Calculated properties

| Formula | Symmetry | System | Functional | Work function Φ [eV] |
|---|---|---|---|---|
| In₂ScY₂ | P4/mbm, #127 | (100) surface, 15.6 Å thick | GGA-PBEsol | 3.41 |